We ran HISS + transition-state theory with r2SCAN prefactors on substitutional hydrogen on an oxygen site, H_O, in amorphous indium gallium zinc oxide (In:Ga:Zn = 2:1:1) (mean over sites) (remark: a learned potential made the glass; not checked against measurements) and found that its base-10 logarithm of the transition-state-theory rate (per second) for metal-bound H to hydroxyl conversion over the lowest barrier, q = +1, 250 °C is -0.2.

We ran transition-state theory on HSE06-D3(BJ)//r2SCAN+rVV10 on the ligand transfer F* + Al(C2H5)3 → C2H5* + AlF(C2H5)2, which hands C2H5 to a top Si atom (originally bonded to 3 O and 1 F) on amorphous SiO₂ surface with an F coverage of 4.1 nm⁻² (1.45 nm² cell) (remark: r2SCAN+rVV10 missed its lab check on barriers; a higher saddle may lie on the way; one patch of a glass that a learned potential made; the surface is metastable, as it has a lower form) and found that its base-10 logarithm of the forward rate constant in s⁻¹ at 150 °C, with the adsorbed state as the initial state is 0.5, its base-10 logarithm of the forward rate constant in s⁻¹ at 250 °C, with the adsorbed state as the initial state is 2.7 and its base-10 logarithm of the forward rate constant in s⁻¹ at 350 °C, with the adsorbed state as the initial state is 4.2.

We ran r2SCAN+rVV10//rev-vdW-DF2 on the elementary step HCOOH* → COOH* + H* on CH₂CHCH₂-covered Mo(110) with 2.7 preadsorbed CH₂CHCH₂ per nm² (1.12 nm² cell) (remark: not checked against measurements) and found that its ΔE of reaction with adsorbates at infinite separation is -0.64 eV.

When the reaction O-Ti(OiPr)3* + H2O → O-Ti(OH)(OiPr)2* + iPrOH (co-reactant's ligand exchange; following O-H* + Ti(OiPr)4 → O-Ti(OiPr)3* + iPrOH; the grafted Ti is bonded to two O and one OH of the surface) on hydroxylated monoclinic ZrO2(001), with 7.5 bridging OH per nm² (1.07 nm² cell) is calculated with r2SCAN+rVV10, the post-reaction HOMO level of the slab relative to E_vac (any gaseous by-product removed) is -6.25 eV, the slab ε_LUMO referenced to the vacuum level (after the step, any evolved gas removed) is -2.22 eV and the μ_after − μ_before for the surface in this step (per cell, outward component, without any gaseous product) is 0.11 e Å.

When a Te–O defect pair (Te_Si–Oᵢ) in diamond cubic Si (Fd3̄m) (net spin 1 μB at charge +1 and 0 μB at charge 0) is calculated with DD-r2SCAN (remark: depends on the cell's size; such values missed their lab check), the PL FWHM (0 K, electron capture, initial charge +1) is 0.04 eV and the PL FWHM (0 K, hole capture, initial charge 0) is 0.04 eV.

When Si–C bond cleavage in the low-k organosilicate cluster model Si(OSiH₃)₂(OH)–CH₃ by F⁻ with NH₄⁺ in aqueous solution (3 further explicit waters, etchant at 1 mol/L, its parts already together, direct path with no adduct) is calculated with ωB97M-V/SMD//B3LYP-D4 (remark: this method missed its lab check), the Gibbs energy of activation at 25 °C taken as the largest increase from the reactants or any preceding minimum is 175.6 kJ/mol and the common logarithm of the transition-state theory (TST) rate per bond per second with 1 molar pre-associated etchant at 25 °C is -18.0.

When MeCpH on Rh(100) (MeCpH: 1-methylcyclopentadiene) is calculated with RPBE//rev-vdW-DF2 (remark: the same calculation in rev-vdW-DF2 missed its lab check on binding energies), the free energy of adsorption with harmonic vibrational contributions at 200 °C and 10 Pa is 0.43 eV, the free energy of adsorption with harmonic vibrational contributions at 300 °C and 10 Pa is 0.72 eV and the free energy of adsorption with harmonic vibrational contributions at 400 °C and 10 Pa is 1.01 eV.

We ran PBEsol on HSE06 geometries on Mn on Ti's site in tetragonal SrTiO3 (I4/mcm) (charge -1, spin 2, about C1 symmetry, nucleus: O with 1 Ti at 1.88 Å, 1 Mn at 1.98 Å and 4 Sr at 2.67 to 2.83 Å, 1.98 Å from the atom with the most spin) (remark: some of the distortion may be the host's own) and found that its isotropic ¹⁷O HFCC is -3.34 MHz, its A_dip(¹⁷O) (A∥ = A_iso + 2A_dip) is 0.45 MHz, its e²qQ/h for ¹⁷O is -2.01 MHz and its spin-up minus spin-down electron count in the atom's Voronoi cell is 0.034 electrons.